Simulation summary

[r²SCAN] C2PTa4Zn (P-6m2, hexagonal): phonon-limited in-plane resistivity ρab at 300 K = 32.26 μΩ cm, phonon-induced electrical resistivity in the c direction at 300 K = 34.50 μΩ cm, total EPC strength λ = 0.431, electron mean free path at 300 K = 6.292 nm
[r²SCAN] Cu2Ga2MgY (P-3m1, trigonal), same cell size and shape as MgYIr2Ga2: phonon-limited in-plane resistivity ρab at 300 K = 18.92 μΩ cm, phonon-induced electrical resistivity in the c direction at 300 K = 24.02 μΩ cm, total EPC strength λ = 0.540, electron mean free path at 300 K = 5.831 nm
[r²SCAN] InNi2Zn (P6_3/mmc, hexagonal): phonon-limited in-plane resistivity ρab at 300 K = 7.329 μΩ cm, phonon-induced electrical resistivity in the c direction at 300 K = 12.43 μΩ cm, total EPC strength λ = 0.246, electron mean free path at 300 K = 11.79 nm
[r²SCAN] CuNiSn4 (P4/mmm, tetragonal): phonon-limited in-plane resistivity ρab at 300 K = 11.72 μΩ cm, phonon-induced electrical resistivity in the c direction at 300 K = 10.25 μΩ cm, total EPC strength λ = 0.378, electron mean free path at 300 K = 11.13 nm
[GGA-PBEsol] Mo2W (P4/nmm, tetragonal): phonon-limited in-plane resistivity ρab at 300 K = 5.773 μΩ cm, phonon-induced electrical resistivity in the c direction at 300 K = 6.214 μΩ cm, total EPC strength λ = 0.377, electron mean free path at 300 K = 12.91 nm
[r²SCAN] Al3NiRu2 (P4/mmm, tetragonal): phonon-limited in-plane resistivity ρab at 300 K = 8.529 μΩ cm, phonon-induced electrical resistivity in the c direction at 300 K = 13.92 μΩ cm, total EPC strength λ = 0.257, electron mean free path at 300 K = 11.84 nm
[GGA-PBEsol] OSc3Zn (P6_3/m, hexagonal) (remark: doubtful): phonon-limited in-plane resistivity ρab at 300 K = 156.0 μΩ cm, phonon-induced electrical resistivity in the c direction at 300 K = 141.4 μΩ cm, total EPC strength λ = 0.454, electron mean free path at 300 K = 1.696 nm
[r²SCAN] MgSc3Cu2 (P4/mmm): phonon-limited in-plane resistivity ρab at 300 K = 30.67 μΩ cm, phonon-induced electrical resistivity in the c direction at 300 K = 39.09 μΩ cm, total EPC strength λ = 0.450, electron mean free path at 300 K = 4.813 nm